First-principles data

When Co₂Sc₂Si [C2/m] is calculated with hybrid DFT (HSE06), the electronic DOS in a window of about ±0.4 eV centered on the Fermi energy is 0.578 states/eV per atom.